Calculated properties

r²SCAN+rVV10 gives a-AlMgO$_x$N$_y$ (Al:Mg = 90:10, O:N = 50:50) (remark: a learned potential made the glass) a harmonic c$_V$ at 500 K of 1.01 J/(g K) and a harmonic c$_V$ at 600 K of 1.07 J/(g K). DFT (r2SCAN) gives Ta$_{0.52}$Ni$_{0.48}$ metallic glass (remark: a learned potential made the glass) a dens. of 13.971 g/cm^3, an average coordination number of 12.383, a mean nearest-neighbour bond distance of 2.750 Å and a ΔE$_{form}$ of -0.097 eV/atom. r²SCAN+rVV10 predicts that a-Ge$_{0.25}$Te$_{0.27}$S$_{0.48}$ (remark: a learned potential made the glass) has an average BEC of Ge of 2.59 e, an average BEC of S of -1.41 e and an average BEC of Te of 0.11 e. r²SCAN+rVV10 predicts that a-Zn$_{0.64}$Sn$_{0.36}$O$_{1.36}$ (remark: a learned potential made the glass; this method failed its lab check; its conductivities tend to be low) has a thermal conductivity (Allen-Feldman, 300 K) of 0.815 W/m-K and a coefficient of thermal diffusivity at room temperature of 0.304 mm²/s. DFT (r2SCAN) predicts that a-Ge$_{0.24}$Se$_{0.56}$S$_{0.2}$ (remark: a learned potential made the glass) has a zero-frequency dielectric constant of 7.110. r²SCAN+rVV10 predicts that a-Ge$_{0.34}$Te$_{0.45}$Se$_{0.21}$ (remark: a learned potential made the glass) has a mass density ρ$_m$ of 5.12 g/cm^3. r²SCAN+D3 gives amorphous As48Si10Te42 (remark: a learned potential made the glass) an energy of formation per atom of 0.088 eV/atom. DFT (r2SCAN) gives a-Ga$_{0.45}$In$_{0.4}$Sn$_{0.15}$O$_{1.58}$ (remark: a learned potential made the glass) a zero-frequency dielectric constant of 13.860. r²SCAN with HSE06's shift gives a-Ta$_{0.69}$La$_{0.31}$O$_{2.19}$ (remark: a learned potential made the glass) a calculated Tauc bandgap E$_g$ of 4.932 eV and a refractive index (633 nm) of 2.054. r²SCAN+rVV10 gives a-Sn$_{0.7}$Si$_{0.3}$O$_2$ (remark: a learned potential made the glass; this method failed its lab check; its conductivities tend to be low) a thermal conductivity at 600 K from Allen-Feldman theory of 0.751 W/m-K. r²SCAN+rVV10 predicts that a-In$_{0.84}$Sn$_{0.16}$O$_{1.58}$ (remark: a learned potential made the glass) has a harmonic c$_V$ at 100 K of 0.163 J/(g K), a harmonic c$_V$ at 150 K of 0.237 J/(g K), a harmonic c$_V$ at 200 K of 0.293 J/(g K), a harmonic c$_V$ at 250 K of 0.333 J/(g K), a harmonic c$_V$ at room temperature of 0.362 J/(g K) and a harmonic c$_V$ at 400 K of 0.397 J/(g K). r²SCAN with HSE06's shift predicts that a-Hf$_{0.46}$Zr$_{0.4}$Al$_{0.14}$O$_{1.93}$ (remark: a learned potential made the glass) has a calculated Tauc bandgap E$_g$ of 5.242 eV and a refractive index (633 nm) of 2.115. r²SCAN+rVV10 gives a-Sn$_{0.65}$Zn$_{0.25}$Ga$_{0.1}$O$_{1.7}$ (remark: a learned potential made the glass; this method failed its lab check; its conductivities tend to be low) a thermal conductivity at 100 K from Allen-Feldman theory of 0.444 W/m-K, a thermal conductivity at 150 K from Allen-Feldman theory of 0.595 W/m-K, a thermal conductivity at 200 K from Allen-Feldman theory of 0.700 W/m-K, a thermal conductivity at 250 K from Allen-Feldman theory of 0.773 W/m-K, a thermal conductivity at 400 K from Allen-Feldman theory of 0.888 W/m-K and a thermal conductivity at 500 K from Allen-Feldman theory of 0.923 W/m-K. r²SCAN with HSE06's shift predicts that a-Ge$_{0.31}$Sb$_{0.31}$Se$_{0.38}$ (remark: a learned potential made the glass; this method failed a lab check: Tauc gap, between like materials) has a calculated Tauc bandgap E$_g$ of 0.603 eV. r²SCAN with HSE06's shift gives amorphous B33Si27Ti21Zr19 oxide (remark: a learned potential made the glass) a calculated Tauc bandgap E$_g$ of 4.651 eV and a refractive index (633 nm) of 1.789. hybrid DFT (HSE06) gives an interstitial Li atom (Li$_\text{i}$) in a-O$_{0.6}$La$_{0.2}$Al$_{0.2}$ (remark: this method failed its lab check; a learned potential made the glass) a site-to-site standard deviation of the ε(+1/0) transition level relative to the valence band maximum of 0.24 eV. r²SCAN+rVV10 predicts that a-SiBAlO$_x$N$_y$ (Si:B:Al = 71:20:9, O:N = 80:20) (remark: a learned potential made the glass) has an ion-clamped dielectric constant of 2.44 and a zero-frequency dielectric constant of 4.59. r²SCAN+rVV10 predicts that a-As$_{0.11}$Sb$_{0.42}$Se$_{0.47}$ (remark: a learned potential made the glass) has a harmonic c$_V$ at 500 K of 0.255 J/(g K) and a harmonic c$_V$ at 600 K of 0.256 J/(g K). r²SCAN+rVV10 predicts that a-Al$_{0.5}$Sc$_{0.5}$O$_{1.5}$ (remark: a learned potential made the glass; this method failed its lab check; its conductivities tend to be low) has a thermal conductivity at 100 K from Allen-Feldman theory of 0.559 W/m-K, a thermal conductivity at 150 K from Allen-Feldman theory of 0.856 W/m-K, a thermal conductivity at 200 K from Allen-Feldman theory of 1.07 W/m-K, a thermal conductivity at 250 K from Allen-Feldman theory of 1.23 W/m-K, a thermal conductivity at 400 K from Allen-Feldman theory of 1.48 W/m-K and a thermal conductivity at 500 K from Allen-Feldman theory of 1.56 W/m-K. r²SCAN with HSE06's shift predicts that a-HfLaO$_x$N$_y$ (Hf:La = 84:16, O:N = 51:49) (remark: a learned potential made the glass) has a calculated Tauc bandgap E$_g$ of 3.052 eV and a refractive index (633 nm) of 2.462. r²SCAN with HSE06's shift predicts that a-Al$_{0.77}$Hf$_{0.15}$Zr$_{0.08}$O$_{1.615}$ (remark: a learned potential made the glass) has a calculated Tauc bandgap E$_g$ of 5.559 eV and a refractive index (633 nm) of 1.809. DFT (r2SCAN) gives S on Ta's site in amorphous Ta2O5 (mean over sites, Fermi level at the valence band's top, against orthorhombic S8 and bcc Ta) (remark: the same calculation in HSE06 failed its lab check; a learned potential made the glass) an E$_f$ (q = +1) of 5.37 eV, an E$_f$ (q = 0) of 8.75 eV and an E$_f$ (q = -1) of 9.69 eV. r²SCAN+rVV10 gives a-As$_{0.12}$Se$_{0.4}$S$_{0.48}$ (remark: a learned potential made the glass) a dens. of 3.238 g/cm^3, a Young's modulus E of 10.682 GPa, an average coordination number of 2.123, a mean nearest-neighbour bond distance of 2.250 Å and a ΔE$_{form}$ of 0.069 eV/atom. r²SCAN with HSE06's shift gives a-Hf$_{0.6}$Mg$_{0.23}$Ti$_{0.12}$Si$_{0.05}$O$_{1.77}$ (remark: a learned potential made the glass) a refractive index (633 nm) of 2.029.